Calculated properties

Formula; Symmetry; Case; Theory; Average DOS within approximately ±0.4 eV of the Fermi level [states/eV per atom]
tetragonal MoCu; P4/mmm; vanadium atom occupying a Mo lattice site, site fraction 1/16; r2SCAN+rVV10; 0.677
Rh8PbGe5Si2; P1; close pair; HSE06 hybrid DFT; 0.280